Q: What does r2SCAN+rVV10 give for SiH2(NHtBu)2 adsorbed on fluorinated β-Ga2O3(010), with 2.9 terminal F and 8.7 bridging F per nm² (adsorbed without dissociation, 0.49/nm²) (remark: not checked against measurements; the surface is metastable, as it has a lower form; at best metastable, as a reacted form is lower in r2SCAN+rVV10; a bond of the surface opens)?
A: The E_ad (negative values indicate attraction to the surface) is -2.43 eV.

Q: What does ωB97M-V//r2SCAN+rVV10 give for Mo(NtBu)2(NMe2)2 adsorbed on Si(100)-(2×1), with one H on each dimer atom (adsorbed without dissociation, 0.42/nm²) (remark: not checked against measurements)?
A: The E_ad (negative values indicate attraction to the surface) is -0.84 eV.

Q: What does HSE06-D3//r2SCAN+rVV10 give for InCl3 on low-cristobalite SiO2(101) with OSiMe3 and OH densities of 2.4 and 2.4 per nm², respectively (adsorbed without dissociation, 0.61/nm²) (remark: not checked against measurements; distant slab atoms move, so it may depend on the cell's size; one of several forms of this termination; counts from the monomer, though the vapour can be largely dimers)?
A: The E_ad (negative values indicate attraction to the surface) is -1.24 eV.

Task: estimate the HSE06-D3//r2SCAN+rVV10 result for SiMe2(NMe2)2 adsorbed on hydroxylated monoclinic HfO2(-111), with 2.3 terminal OH and 2.3 bridging OH per nm² (adsorbed without dissociation, 0.76/nm²) (remark: not checked against measurements).
Answer: E_ad (negative values indicate attraction to the surface) -1.46 eV

Q: What does ωB97M-V//r2SCAN+rVV10 give for Hf(NEtMe)4 adsorbed on fluorinated α-Al2O3(0001), with 15.3 bridging F per nm² (adsorbed without dissociation, 0.73/nm²) (remark: not checked against measurements)?
A: The E_ad (negative values indicate attraction to the surface) is -0.80 eV.

Task: estimate the r2SCAN+rVV10//rev-vdW-DF2 result for atomic F adsorbed on Ru(0001) (remark: the same calculation in rev-vdW-DF2 missed its lab check).
Answer: adsorption energy, with more negative values meaning stronger binding -4.22 eV and E_form using HF gas and H2 gas as references -0.55 eV